First-principles data

Crystal	Symmetry	Case	Method	Remark	Hole effective mass (harmonic mean over directions) [mₑ]
HgF	I4/mmm	-	rev-vdW-DF2	doubtful	2.583
orthorhombic Sc2S3	Fddd	at 1 GPa	DFT (PBEsol)	-	0.414